{"formula": "Sn2GaCo", "sg": "Cmce, orthorhombic", "xc": "PBE", "magnetization M [μB/atom]": 0.00}
{"formula": "pyrochlore V2Lu2O7", "xc": "r2SCAN", "magnetization M [μB/atom]": 0.18, "observed": "saturation moment per atom 0.169 μB (pyrochlore, 4.2 K)"}
{"formula": "RbYCr2O6", "sg": "P4/mmm", "case": "spins alternating (100) planes", "xc": "HSE06", "magnetization M [μB/atom]": 0.00}
{"formula": "MnTlCs2F6", "sg": "Fm-3m, cubic", "xc": "vdW-DF-C09", "magnetization M [μB/atom]": 0.40}
{"formula": "NiPS3", "sg": "C2/m", "case": "+1.5% biaxial strain in the (001) plane, other dimensions held", "xc": "LDA", "magnetization M [μB/atom]": 0.00}
{"formula": "NiCo2Fe3", "sg": "Cmmm, orthorhombic", "case": "+3% uniaxial strain along [100]", "xc": "PBEsol", "magnetization M [μB/atom]": 2.04}
{"formula": "NiO", "sg": "Fm-3m", "xc": "PBE", "remark": "not the ground state", "magnetization M [μB/atom]": 0.80}
{"formula": "AlV6Sb", "sg": "Pm-3, cubic", "case": "on the lattice of V6AlAs", "xc": "PBE", "magnetization M [μB/atom]": 0.10}